Simulation summary

rev-vdW-DF2 on r2SCAN+rVV10 geometries run on densified amorphous SiO2 network, one HCl molecule, closest guest–host pair H···O at 1.97 Å, in one cell's bottleneck, bounded by a ring of 10 Si plus 10 O and centred 2.08 Å from the nearest atom of the glass without the guest (remark: not checked against measurements; the glass is a bond-switching model; for the intact gas, which may also react with the glass) finished: barrier to permeation (highest point of the easiest path through the glass, relative to the free gas) = 1.83 eV, barrier to diffusion (highest point of the easiest path through the glass, relative to the lowest site) = 2.18 eV